compound & functional & surface energy [J/m²] & clearing potential [eV] & distance to a phase boundary [eV] \\
\hline
P in Si(001) under Sb at Δμ = −0.55 eV & r²SCAN & 0.883 & -1.07 & 0.52 \\